Simulation summary

crystal, symmetry, case, method, remark, result
monoclinic BaBiCuSe₃, P2₁/m, -, r²SCAN+rVV10 and r²SCAN, -, strongest infrared line wavenumber 109 cm^-1; IR intensity of the most intense mode 428 km/mol; infrared intensity sum 1671 km/mol; highest infrared-active longitudinal optical mode frequency 192 cm^-1
triclinic MnAl₂SeS₃, P1, at 600 kelvin, r2SCAN meta-GGA, -, cubic anharmonic force as a percentage of the harmonic force at classical thermal displacements 26; 4ph percentage of the scattering rate of heat-carrying modes 14; off-diagonal contribution to lattice thermal conductivity in percent 3
hexagonal Ba₃AsN, P6₃/mmc, holes, r²SCAN with spin–orbit coupling, "The undoped crystal's own electrons and holes change the coefficient by 10 μV/K or more up to 10¹⁸ per cm³ at 900 K, and the second set's often at heavier doping and lower temperature too. Those values hang on the gap, and on giving electrons and holes the same relaxation time. r2SCAN usually makes a gap too narrow. HSE06 gives these bands a gap of 1.40 eV", 900 K Seebeck coefficient when doped to 1e+18 carriers per cubic centimeter 568 μV/K; 900 K Seebeck coefficient when doped to 1e+19 carriers per cubic centimeter 390 μV/K; 900 K Seebeck coefficient when doped to 1e+20 carriers per cubic centimeter 224 μV/K; 900 K Seebeck coefficient when doped to 1e+21 carriers per cubic centimeter 135 μV/K
tetragonal BaRhPdSn₂, P4/nmm, -, PBEsol with spin–orbit coupling, -, plasma frequency 3.8 eV; rms Fermi velocity √⟨v_F²⟩ 0.53 ×10⁶ m/s; Fermi-level density of states g(EF) summed over spin 0.47 per eV per atom; electron–phonon mass-enhancement parameter λ 0.35; electron–phonon transport coupling constant λtr 0.35; energy below which phonons contribute 50% of the transport coupling constant λtr 9.5 meV
hexagonal SrPtAs, P6₃/mmc, -, r2SCAN meta-GGA, -, energy below which phonons contribute half of the electrical resistivity at 77 K 8.5 meV
rhombohedral Y₂CSe, R3m, -, r2SCAN meta-GGA, without LO-TO splitting, top zone-centre optical mode 466 cm^-1
MgAl10O16, R3m, electrons, r²SCAN with spin–orbit coupling, -, (PF/τ)_max (300 K) 2.6 ×10¹⁰ W/(m K² s); (PF/τ)_max (600 K) 7.3 ×10¹⁰ W/(m K² s); (PF/τ)_max (900 K) 13 ×10¹⁰ W/(m K² s)
orthorhombic ZnSiAsP, I2₁2₁2₁, -, r2SCAN meta-GGA, -, 1D u_rms(Zn) at 298 K 0.097 angstrom; 1D u_rms(Si) at 298 K 0.079 angstrom; 1D u_rms(As) at 298 K 0.080 angstrom; 1D u_rms(P) at 298 K 0.080 angstrom